Simulation summary

Within DFT-LDA, an isolated sheet of GeSb2S4 (remark: doubtful: it includes the strain energy of another functional's geometry) is found to have a ΔHf of -0.27 eV per atom.

tetragonal CrN (I4/mmm, no. 139) ([110], [001] shear strain component = +0.75%) was studied in DFT (PBEsol), where its maximum site-projected spin moment equals 2.175 μ_B, its E_strained − E_unstrained equals 0.123 meV per atom and its shear stress τ equals 0.644 GPa. In the lab, unstrained CrN (NaCl type) shows an ordered moment of 2.4 μB (for Cr, low temperature, neutron diffraction).

Within PET-OMat-S (machine-learned potential), monoclinic AlCu3Ni2 (Pm, no. 6) ((001) in-plane biaxial strain of -2.4%) is found to have an E_strained − E_unstrained of 13.85 meV per atom and an average in-plane stress (tensile positive) of -8.241 GPa.

monoclinic IrOsSe4 (P2/m, no. 10) (under 2 GPa) was studied in rVV10, where its a equals 5.210 Å, its cell length b equals 3.669 Å, its lattice parameter c equals 6.454 Å, its density equals 9.398 g/cm^3, its mean nearest-neighbour distance equals 2.523 Å and its minimum first-shell distance around Os equals 2.517 Å.

An isolated sheet of WTaS4 (+3% in-plane biaxial strain) was studied in DFT (PBE), where its calculated electronic band gap equals 0.00 eV.

RuSi2 (Fm-3m) was studied in DFT (PBE), where its density of states N(E) averaged over approximately EF ± 0.2 eV equals 0.778 states/eV per atom and its average electron speed at the Fermi level equals 5.427 10⁵ m/s.

orthorhombic PbCa2O4 (Pbam, no. 55) was studied in DFT (PBE), where its ΔHf equals -2.16 eV per atom.

Within PET-OMat-S (machine-learned potential), cubic NiK2F6 (Fm-3m, no. 225) is found to have a V/N of 15.6 Å³ per atom.

Within DFT (PBE), tetragonal Ag3Co3Fe2 (P4mm, no. 99) (+1.5% axial strain in the [001] direction) (remark: doubtful) is found to have a spin polarization near the Fermi level of -51.84 %.

orthorhombic Al2InP3 (Pmm2, no. 25) ((010) in-plane biaxial strain of -3.6%) was studied in DFT (PBE) (remark: doubtful), where its mean high-frequency relative permittivity equals 8.984 and its directionally averaged long-wavelength refractive index equals 2.997.

monoclinic ordered ScAl0.5Ga0.5O3 (Cm, no. 8) was studied in r2SCAN meta-GGA (remark: doubtful: it includes the strain energy of another functional's geometry), where its ΔHf equals -3.29 eV per atom.

Within r2SCAN+D3(BJ)-ATM, spinel CdY2S4 (Fd-3m, no. 227) (under 0.5 GPa) is found to have a hole effective mass (harmonic mean over directions) of 0.560 m0.

Within DFT (PBE), rhombohedral MoSnNa2O6 (R-3, no. 148) is found to have an effective mass of electrons of 0.72 m0.

Within DFT (PBEsol), tetragonal GaMoAs (I4mm, no. 107) is found to have a V/N of 14.9 Å³ per atom.

B2 AlIr was studied in MACE-MPA-0 (machine-learned potential), where its V/N equals 13.6 Å³ per atom.

Within PBE0, orthorhombic ordered Ta0.25Nb0.75P (Pmm2, no. 25) is found to have a calculated electronic band gap of 0.00 eV.